Calculated properties

Calculations on an O vacancy with added NH near the interface of SiO2 on Si(001) (model 2) (1.4 Å deep in a-SiO2, measured from interface 1) with HISS (remark: one site in one model; shallow levels aren't counted) yield a stable charge state throughout the Si band gap of 0.00 e.
With HISS, we obtain for interstitial F near the interface of HfO2/SiO2 on Si(001) (model 2) (0.2 Å into the amorphous SiO2 from interface 3, the second interface of SiO2 with HfO2, bonded to 1 Hf at charge -1) (remark: one site in one model; shallow levels aren't counted) a stable charge state throughout the Si band gap of -1 e.